Task: estimate the PBEsol+SOC result for a (110) surface slab of Mg$_2$AuAg (around 9 Å in thickness).
Answer: density of states within about 0.2 eV of the Fermi level 0.338 states/eV per atom

Q: What does MACE-MPA-0 (machine-learned potential) give for Nb4W2Mo3 (space group P-3m1)?
A: The lowest optical phonon at the zone centre (negative if imaginary) is 112.8 cm⁻¹.

Task: estimate the r2SCAN+SOC result for Cu-site Zn ($\mathrm{Zn_{Cu}}$) in Ni$_3$CuAl$_6$ (space group No. 156) (sublattice concentration 1/4).
Answer: substitution energy 0.66 eV

Q: What does r2SCAN give for V$_4$CuAgGa$_2$ (space group No. 6)?
A: The calculated band gap is 0.00 eV.